First-principles data

Crystal	System	Functional	Remark	Result
a-TiO$_2$ (4.1 OH/nm²)	reaction O-H* + Hf(NO3)4 → O-Hf(NO3)3* + HNO3, 1.46 nm² surface unit cell	r2SCAN+rVV10	this method missed its lab check on barriers; one patch of a glass that a learned potential made	surface reaction barrier starting from the adsorbed state 0.81 eV; transition-state energy relative to the separated reactants -1.02 eV
H loss from cyclo[C(CCH$_2$)CHCHCHCH]* to the surface, giving cyclo[C(CCH)CHCHCHCH]* + H*, on Al/Ir-terminated IrAl(110)	-	rev-vdW-DF2	this method missed its lab check	forward activation barrier from the adsorbed reactant 0.70 eV; transition-state energy relative to the gas-phase reactant -2.37 eV